Simulation summary

reaction Ru(Me-amd)2(CO)2* → Ru(Me-amd)(CO)2* + Me-amd* on Ru(0001) precovered with 5.0 H per nm², 1.59 nm² cell, Me-amd: N,N'-dimethylacetamidinate
functional: harmonic transition-state theory on RPBE//rev-vdW-DF2
remark: the search may have missed a lower arrangement of the layer; may be too fast, as any rise to the separated fragments isn't counted
log10(k_f/s⁻¹) at 200 °C: 10.5
log10(k_f/s⁻¹) at 300 °C: 11.1
log10(k_f/s⁻¹) at 400 °C: 11.5
log10(reaction probability per collision from the gas) at 300 °C, site blocking by the layer ignored: -9.5